Simulation summary

GGA-PBE gives the (11-20) surface of LiNbO3-type O3SnZn (film 8.0 angstroms in thickness) an ionization energy of 6.93 eV.
LDA gives a free-standing 2D crystal of GeSb2SeTe3 (R3m, no. 160) (1 ML) (remark: doubtful) an ionization energy of 4.08 eV.
GGA-PBE gives the (0 0 1) surface of scheelite-type CaMoO4 (I41/a, no. 88) (film 11.6 angstroms in thickness) an ionization energy of 7.48 eV.
HSE06@PBE gives the (0 1 0) surface of Ga2GeO7Si (Cm, no. 8) (film 4.1 angstroms in thickness) an ionization energy of 7.69 eV.